{"formula": "tetragonal Pd5InSe", "sg": "P4/mmm", "case": "Br incorporated on the Se sublattice, 1 in 4", "xc": "DFT-LDA", "average DOS within approximately ±0.4 eV of the Fermi level [states/eV per atom]": 0.459}
{"formula": "hexagonal Sc3Sn3Si2", "sg": "P-62m", "xc": "OFR2", "average DOS within approximately ±0.4 eV of the Fermi level [states/eV per atom]": 0.572}